First-principles data

monoclinic ZrO2 (P2_1/c), point defect La_Zr, charge +2, spin 3/2, about C1 symmetry, nucleus: Zr with 7 O at 2.03 to 2.33 Å, 5.72 Å from the atom with the most spin | r²SCAN on HSE06 geometries (remark: a lower, rearranged state exists; the isotropic part is numerically unsure by about 3 MHz; the isotropic part lacks core polarization; in a test radical the isotropic part was over 25% off the all-electron value) | isotropic ⁹¹Zr hyperfine coupling a: -2.23 MHz
ordered Hf0.5Zr0.5O2 (Pc), point defect N_i, polar orthorhombic phase, Hf and Zr in alternate (001) planes, charge -2, spin 1/2, about C1 symmetry, nucleus: Zr with 7 O at 2.08 to 2.49 Å and 1 N at 2.27 Å, 2.27 Å from the atom with the most spin | PBEsol on HSE06 geometries (remark: this charge is never the stable one; the isotropic part is numerically unsure by about 3 MHz; the isotropic part lacks core polarization) | isotropic ⁹¹Zr hyperfine coupling a: 9.84 MHz